Crystal & Case & Method & Remark & Core-level Mo 3d5/2 binding energy (from the Fermi level, calibrated to one measured line) [eV] & Core-level Mo 3d5/2 binding-energy shift (relative to the substrate's own line) [eV] \\
\hline
pristine molybdenum (110) substrate & surface Mo atom (bonded to 10 Mo, and to O and C of the adsorbate; level with the adsorbate-free surface's top heavy atom; one of 3 alike) beside intact adsorbed tricarbonyl(2,3-dimethylbutadiene)ruthenium, areal coverage of 0.89 per square nanometer & RPBE ΔSCF on r²SCAN+rVV10 geometries & its lab check passed, but had no case like this; at best metastable, as a reacted form is lower & 227.84 & -0.06 \\